Calculated properties

a-InZnO (In:Zn = 1:3), Zn atom (bonded to 4 O; 2.43 Å from the defect) at an O vacancy (charge +2; the missing O was bonded to 1 In and 3 Zn; nearest metals Zn at 2.2 Å, Zn at 2.4 Å, Zn at 2.4 Å, In at 2.6 Å and Zn at 3.1 Å) by LAK on r2SCAN geometries (remark: such values missed their lab check; a learned potential made the glass) → quadrupole coupling C_Q of ⁶⁷Zn 45.8 MHz
amorphous In-Zn oxide (In:Zn = 1:2), Zn atom (bonded to 5 O at 1.91 to 2.40 Å), defect-free, quenched sample 3 by r2SCAN (remark: such values missed their lab check; a learned potential made the glass) → quadrupole coupling C_Q of ⁶⁷Zn -19.1 MHz, field-gradient asymmetry η 0.39
a-GaZnO (Ga:Zn = 1:1), Zn atom (bonded to 4 O at 1.96 to 2.09 Å), defect-free, melt-quenched sample 4 by HSE06 on r2SCAN geometries (remark: such values missed their lab check; a learned potential made the glass) → quadrupole coupling C_Q of ⁶⁷Zn 13.0 MHz
a-InZnO (In:Zn = 1:5), Zn atom (bonded to 4 O; 3.93 Å from the defect) at an O vacancy holding one H (charge -1; as H on metal; the missing O was bonded to 4 Zn; nearest metals Zn at 1.7 Å, Zn at 1.8 Å, Zn at 1.9 Å, Zn at 2.1 Å and Zn at 3.2 Å) by HSE06 on r2SCAN geometries (remark: such values missed their lab check; a learned potential made the glass; it may ionize in a larger cell; metals trap two of the electrons, and in HSE06 such forms are almost never as stable as charge +1) → quadrupole coupling C_Q of ⁶⁷Zn 12.9 MHz
a-InZnO (In:Zn = 2:1), Zn atom (bonded to 4 O; 2.47 Å from the defect) at interstitial H (charge -1; as a hydroxyl; nearest metals Zn at 2.5 Å, In at 2.6 Å, In at 2.6 Å, Zn at 2.7 Å and In at 2.9 Å) by LAK on r2SCAN geometries (remark: such values missed their lab check; a learned potential made the glass; it may ionize in a larger cell; metals trap two of the electrons, and in HSE06 such forms are almost never as stable as charge +1; includes a lasting rearrangement of the glass) → quadrupole coupling C_Q of ⁶⁷Zn 19.3 MHz
amorphous Ga-Zn oxide (Ga:Zn = 1:2), Zn atom (bonded to 4 O; 3.09 Å from the defect) at interstitial H (charge +1; as a hydroxyl; nearest metals Zn at 2.5 Å, Zn at 2.5 Å, Zn at 2.5 Å, Zn at 2.8 Å and Zn at 2.8 Å) by LAK on r2SCAN geometries (remark: such values missed their lab check; a learned potential made the glass; the sign means little, as η is near 1) → quadrupole coupling C_Q of ⁶⁷Zn 28.7 MHz
a-GaZnO (Ga:Zn = 1:5), Zn atom (bonded to 4 O; 3.43 Å from the defect) at an O vacancy holding one H (charge -1; as H on metal; the missing O was bonded to 1 Ga and 3 Zn; nearest metals Zn at 1.6 Å, Zn at 2.2 Å, Zn at 2.2 Å, Ga at 2.3 Å and Zn at 3.3 Å) by r2SCAN (remark: such values missed their lab check; a learned potential made the glass; it may ionize in a larger cell; metals trap two of the electrons, and in HSE06 such forms are almost never as stable as charge +1) → quadrupole coupling C_Q of ⁶⁷Zn 9.7 MHz, field-gradient asymmetry η 0.30
amorphous In-Ga-Zn oxide (In:Ga:Zn = 1:1:4), Zn atom (with a share of the trapped electrons; neighbours O at 1.94, 1.96 and 2.13 Å; nearest metal Zn at 2.53 Å; 1.61 Å from the defect) at an O vacancy (charge 0; the missing O was bonded to 1 In and 2 Zn; nearest metals Zn at 1.6 Å, Zn at 1.7 Å, In at 1.8 Å, Zn at 2.8 Å and In at 3.0 Å) by LAK on r2SCAN geometries (remark: such values missed their lab check; a learned potential made the glass) → quadrupole coupling C_Q of ⁶⁷Zn 14.7 MHz, field-gradient asymmetry η 0.40
amorphous In-Ga-Zn-O (In:Ga:Zn = 10:1:1), Zn atom (bonded to 4 O; 2.08 Å from the defect) at an O vacancy (charge 0; the missing O was bonded to 2 Ga and 1 Zn; nearest metals Ga at 1.5 Å, Ga at 1.7 Å, Zn at 2.1 Å, Ga at 3.2 Å and In at 3.5 Å) by HSE06 on r2SCAN geometries (remark: such values missed their lab check; a learned potential made the glass; it may ionize in a larger cell) → quadrupole coupling C_Q of ⁶⁷Zn 22.3 MHz
amorphous In-Ga-Zn oxide (In:Ga:Zn = 2:1:3), Zn atom (neighbours O at 1.95, 1.98 and 2.02 Å; H at 1.75 Å; nearest metal Zn at 3.11 Å; 1.75 Å from the defect) at interstitial H (charge -1; as H on metal; nearest metals Zn at 1.7 Å, In at 1.9 Å, Zn at 2.9 Å, Zn at 3.4 Å and Ga at 3.5 Å) by LAK on r2SCAN geometries (remark: such values missed their lab check; a learned potential made the glass; usually not the lowest form at this charge; includes a lasting rearrangement of the glass) → quadrupole coupling C_Q of ⁶⁷Zn 14.4 MHz, field-gradient asymmetry η 0.74
amorphous In-Ga-Zn oxide (In:Ga:Zn = 5:1:6), Zn atom (bonded to 4 O at 1.92 to 2.03 Å) (the lower in coupling of 2 such), defect-free, quenched sample 6 by r2SCAN (remark: such values missed their lab check; a learned potential made the glass) → quadrupole coupling C_Q of ⁶⁷Zn -20.3 MHz, field-gradient asymmetry η 0.89
amorphous In-Ga-Zn-O (In:Ga:Zn = 4:1:1), Zn atom (bonded to 4 O at 1.91 to 2.08 Å), defect-free, melt-quenched sample 5 by HSE06 on r2SCAN geometries (remark: such values missed their lab check; a learned potential made the glass) → quadrupole coupling C_Q of ⁶⁷Zn 23.6 MHz